Computed values

According to PBEsol, a (001)-oriented surface of ditungsten carbide (W2C) (space group Pbcn) (10.4 Å thick film) has a surface formation energy of 3.78 J m⁻². At the PBE+D3(BJ) level, an isolated sheet of 2H-WSSe (space group P6_3mc) (1L nanosheet) (remark: doubtful) shows an electron affinity χ of 3.24 eV. At the PBEsol level, the (11-20) surface of Co2PdNi (space group R-3m) (5.1 Å film) shows a magnetic moment of 1.12 μB/atom. At the PBEsol level, NaLiZn3Te4 (space group P-43m) shows a density of 5.018 g/cm^3, an average nearest-neighbor distance ⟨d_NN⟩ of 2.677 Å, an a-axis lattice constant of 6.246 Å, an average distance from Na to its 4 nearest neighbors of 2.789 Å and an average distance from Li to its 4 nearest neighbors of 2.620 Å. According to LDA, ordered GaP0.5Sb0.25As0.25 (space group I-4) has a bulk modulus B of 75 GPa. According to PBE, SrHfZn3CdSb4 (space group Pm) has a D(E) averaged from about 0.4 eV below to about 0.4 eV above E_F of 0.349 states/eV per atom. At the WC level, the (11-20) surface of CdSiCTe (space group R3m) (5.8 Å film) shows an IP of 5.19 eV. At the PBE level, a (010)-oriented surface of ordered In0.6Al0.4As0.8Sb0.2 (space group Cm) (6.4 Å thick film) shows an IP of 5.04 eV. At the PBEsol level, CuZnO2 (space group P3m1) shows a lowest Γ-point phonon frequency excluding acoustic modes (imaginary reported as negative) of 81.30 cm^-1. According to WC, a (100)-oriented surface of KAuS (space group Cmcm) (6.3 Å thick film) has a surface formation energy of 0.27 J m⁻². According to PBE, NaRhO2 (space group R-3m) has an average electronic part of the relative permittivity of 6.766 and a mean long-wavelength refractive index of 2.601. According to PBEsol, a (110)-oriented surface of La3PTe2 (space group I4/mmm) (6.3 Å thick film) has a WF of 3.11 eV.